The Na(Mg)-Ti(Mg) associate in B1 magnesium monoxide (charge +1, atom: Na with 6 O at 2.18 to 2.24 Å, part of the defect) was studied in PBEsol ΔSCF on r2SCAN geometries (remark: such values missed their lab check, which had only other elements), where its ΔEB(Na 1s) relative to Na_Mg (q = -1) equals 0.92 eV.

An N atom (in C4H13N2Si; bonded to 2 C and Si) of the adsorbed product of the step O-H* + SiH(NMe2)3 → O-SiH(NMe2)2* + HNMe2 on hydroxylated α-Al2O3(0001), with 5.1 terminal OH and 5.1 bridging OH per nm² (coverage 0.73 per nm²) was studied in HSE06 ΔSCF on r2SCAN+rVV10 geometries (remark: not checked against measurements; the product may have lower forms), where its chemical shift ΔEb of the N 1s core level relative to N with 2 C and one Si as bonded neighbours in an isolated HSi(NMe2)3 molecule equals 0.15 eV.

Within r2SCAN, the N(P)-O(P) associate in zinc-blende gallium monophosphide [F-43m] (charge -1, atom: N with 4 Ga at 2.01 to 2.08 Å, part of the defect) is found to have a ground-state Bader charge of N of -1.36 e.

Within r2SCAN ΔSCF, a Zn atom (neighbours O at 1.87, 1.96, 2.05 and 2.07 Å; nearest metal Ga at 2.89 Å; 2.5 Å from the defect) at interstitial H (charge +1; as a hydroxyl; nearest metals Zn at 2.5 Å, Zn at 2.5 Å, Zn at 2.5 Å, Zn at 2.8 Å and Zn at 2.8 Å) in amorphous oxide of Ga and Zn in the atomic ratio 1:2 (remark: not checked against measurements; a learned potential made the glass; without the cell's charged background, about 0.2 eV higher per unit of positive charge) is found to have a Zn 2p core-level binding energy shift relative to the Zn average in the defect-free film of 0.55 eV.

Within r2SCAN ΔSCF on r2SCAN+rVV10 geometries, an N atom (in C12H29N3Ta; bonded to 2 C and Ta; one of 2 alike) of the adsorbed product of the step O-H* + Ta(NtBu)(NEt2)3 → O-Ta(NtBu)(NEt2)2* + HNEt2 on (0001) face of hexagonal-phase La2O3 after hydroxylation, with OH at an areal density of 10.0 nm⁻² (adsorption density 0.83 nm⁻²) (remark: its lab check passed, but had no case like this; one of several forms of this termination; the surface is metastable, as it has a lower form; the product may have lower forms; a little less sure, as it converged slowly) is found to have a N 1s binding energy (referenced to the vacuum level of the adsorbate-free surface, calibrated to one measured line) of 401.24 eV.

A Zr atom (in Br3Zr; bonded to 3 Br, and to 3 O of the surface) of the adsorbed product of the step O-H* + ZrBr4 → O-ZrBr3* + HBr on monoclinic ZrO2(-111) hydroxylated to 4.5 bridged OH groups/nm² (adsorption density 0.75 nm⁻²) was studied in HSE06 ΔSCF on r2SCAN+rVV10 geometries (remark: its lab check passed, but had no case like this; the product may have lower forms; less sure for a transition metal in a compound), where its XPS chemical shift of Zr 3d5/2 from the substrate component equals 0.35 eV.

Within RPBE, Sn diffusion along the Σ9 (221)[1-10] symmetric tilt grain boundary in fcc Rh (remark: the same calculation in r2SCAN missed its lab check) is found to have an activation enthalpy of diffusion in the [1-10] direction, including any defect formation enthalpy of 1.84 eV, an activation enthalpy of diffusion in the [11-4] direction, including any defect formation enthalpy of 2.13 eV, an activation energy in the easiest direction minus the bulk value of -1.33 eV and a minimum Qgb plus segregation energy, relative to lattice diffusion of -1.57 eV.

the reaction Ni(iPr-amd)2* → Ni(iPr-amd)* + iPr-amd* on Al/Ni-terminated NiAl(110) precovered with 4.9 C2H5 per nm² (1.64 nm² cell, iPr-amd: N,N'-diisopropylacetamidinate) was studied in harmonic transition-state theory on optB88-vdW//rev-vdW-DF2 (remark: the same calculation in rev-vdW-DF2 missed its lab check on clean surfaces' barriers; the barrier may be too high, as the path starts above the reactants' lowest state; may be too fast, as any rise to the separated fragments isn't counted), where its log10(kf/s⁻¹) at 200 °C equals -19.5, its log10(kf/s⁻¹) at 300 °C equals -13.8, its log10(kf/s⁻¹) at 400 °C equals -9.9 and its log10 of the unblocked reaction probability per gas-surface encounter at 300 °C (no blocking by the layer) equals -21.7.